{"compound": "Fe3 Li5 O8", "space_group": "No. 5", "method": "r²SCAN+U", "formation energy [eV atom⁻¹]": -1.87}
{"compound": "Ba3 C1 S1", "space_group": "No. 12", "method": "r2SCAN", "cell volume per atom [Å3/atom]": 40.5}
{"compound": "MgFeTe2", "space_group": "P-3m1", "method": "r2SCAN", "bulk modulus [GPa]": 55}
{"compound": "Po2 Sb2 Te1", "space_group": "No. 12", "method": "r²SCAN+rVV10", "formation energy [eV atom⁻¹]": -0.07}